DFT results

ZnCdS$_{2}$ (space group I$\bar{4}$2d) by MACE-MPA-0 (machine-learned potential) → mean atomic volume 23 Å3/atom
Sc$_{2}$S$_{3}$ (space group C2/c) by GGA-PBEsol (remark: without LO-TO splitting) → maximum zone-center phonon frequency (no LO-TO splitting) 356 cm^-1
Mo$_{4}$Si$_{2}$CN (space group P$\bar{3}$m1) by RPA@r²SCAN (remark: doubtful: it includes the strain energy of another functional's geometry) → formation energy from the elements -0.1 eV/atom
Nb$_{2}$Cr (space group I4/mcm) by GGA-PBEsol (remark: without LO-TO splitting) → maximum zone-center phonon frequency (no LO-TO splitting) 241 cm^-1